Calculated properties

Calculations on Gd on In's site in In6TeO12 (R-3) with r2SCAN with HSE06 band edges yield a luminescence band width at 300 K for capture of an electron by the defect with charge +1 of 0.58 eV.